crystal  symmetry  functional  elastic constant C33 [GPa]  elastic constant C44 [GPa]  Poisson's ratio ν_H in the Hill approximation
AgLa₃Mg₂  P4/mmm  DFT-PBEsol  47.53  30.09  0.310